Simulation summary

Fe$_{3}$Au$_{5}$ intermetallic in P2/m by EAM (force field) → average volume per atom 14.9 Å³ per atom
cesium potassium bromide (CsKBr$_{2}$) in R$\bar{3}$m, neutral vacancy on the K sublattice, 28-atom cell, from the pure elements by PBE → formation enthalpy 4.65 eV
chromium iron boride (CrFeB$_{8}$) in P2/m by PBEsol → density of states N(E) averaged over approximately E$_{F}$ ± 0.4 eV 0.246 states/eV per atom, ΔE$_{mix}$ vs. Pnnm FeB$_{4}$ and Pnnm CrB$_{4}$ -4.348 meV/atom
In3Al2GaN6 in Cm, (010) surface, 14.9 Å film by PBE0@PBE → electron affinity 3.93 eV
tantalum niobium carbide (Ta$_{2}$NbC$_{3}$) in P$\bar{3}$m1 by optB88-vdW → density of states N(E) averaged over approximately E$_{F}$ ± 0.4 eV 0.325 states/eV per atom
Sr$_{4}$SSe$_{3}$ (10$\bar{1}$0) surface in R$\bar{3}$m, 6.3 Å film by PBEsol → average nearest-neighbor distance ⟨d$_{NN}$⟩ 2.890 angstrom, film thickness (nucleus to nucleus) 8.014 angstrom, shortest interatomic distance 2.724 angstrom
tantalum niobium carbide (TaNbC$_{2}$) in P$\bar{6}$m2, (11$\bar{2}$0) surface, 7.4 Å film by PBEsol → electron work function 4.23 eV
hafnium chromium nitride (Hf$_{4}$CrN$_{5}$) in I4/m by PBEsol → density of states N(E) averaged over approximately E$_{F}$ ± 0.4 eV 0.385 states/eV per atom, spin polarization near the Fermi level 11.25 %, largest on-site spin moment 1.939 μB
vanadium platinum silicide (VPtSi) in F$\bar{4}$3m, (110) surface, 4.1 Å film by RPBE → electron work function 4.21 eV
LiH in Fm-3m, (001) surface, 10.1 Å film by RPBE → ionization potential 4.09 eV
beryllium tin phosphide (BeSnP$_{2}$), (110) slab, about 10 Å thick (on the ordered crystal's own axes) by HSE06@PBE → electron affinity 4.56 eV
rock-salt MgS in Fm-3m, (110) surface, 5.5 Å film by PBEsol → ionization potential 4.71 eV
body-centered cubic vanadium metal (311) surface, 6.8 Å film by PBE → specific surface energy 2.67 J/m2; vs measured: V (bcc, Im-3m): mean surface energy = 2.5 J/m²
Co$_{2}$Ag intermetallic in I4/mmm by PET-OMat-S (machine-learned potential) → formation energy 0.27 eV/atom
SrAg$_{2}$ intermetallic in Imma by PBEsol (remark: doubtful: the k-mesh, or the interpolation on it, may be too coarse) → density of states N(E) averaged over approximately E$_{F}$ ± 0.4 eV 0.398 states/eV per atom
B1 caesium chloride (001) surface, 10.4 Å film by PBE (remark: doubtful: it includes the strain energy of another functional's geometry) → specific surface energy 0.08 J/m2